Simulation summary

With LAK on r²SCAN geometries, we obtain for an O atom (bonded to 4 Zn; 2.82 Å from the defect) at an O vacancy with one H 3.7 Å away (charge -1; as H on metal; the missing O was bonded to 1 Ga and 3 Zn; the metals nearest to the vacant site are Ga at 1.3 Å, Ga at 1.7 Å, Zn at 2.3 Å, Zn at 3.3 Å and Zn at 3.4 Å) in amorphous mixed oxide of indium, gallium and zinc in the atomic proportions 1:3:6 (remark: such values missed their lab check; a learned potential made the glass; metals trap two of the electrons, and in HSE06 such forms are almost never as stable as charge +1) a quadrupole coupling C_Q of ¹⁷O of 1.61 MHz.

With r²SCAN with semicore states, we obtain for an O atom (bonded to 1 Ga and 2 Zn at 1.82 to 1.93 Å) in amorphous Ga-Zn oxide (Ga:Zn = 1:1) (defect-free, quenched sample 6) (remark: such values missed their lab check; a learned potential made the glass) a quadrupole coupling C_Q of ¹⁷O of 4.96 MHz.

Calculations on an O atom (bonded to 4 In; to 3 In without the defect; 3.62 Å from the defect) at interstitial H (charge -1; as H on metal; nearest metals In at 1.7 Å, In at 2.5 Å, In at 3.1 Å, In at 3.3 Å and In at 3.4 Å) in amorphous oxide of In and Zn in the atomic ratio 5:1 with HSE06 on r²SCAN geometries (remark: such values missed their lab check; a learned potential made the glass; usually not the lowest form at this charge; includes a lasting rearrangement of the glass; the sign means little, as η is near 1) yield a quadrupole coupling C_Q of ¹⁷O of 3.84 MHz.

With HSE06 on r²SCAN geometries, we obtain for an O atom (bonded to 2 In and 2 Zn; 2.79 Å from the defect) at an O vacancy (charge 0; the missing O was bonded to 1 In, 1 Ga and 2 Zn; nearest metals Ga at 1.6 Å, In at 1.6 Å, Zn at 2.7 Å, Zn at 2.9 Å and Ga at 3.1 Å) in amorphous mixed oxide of indium, gallium and zinc in the atomic proportions 1:1:2 (remark: such values missed their lab check; a learned potential made the glass) a quadrupole coupling C_Q of ¹⁷O of 1.75 MHz.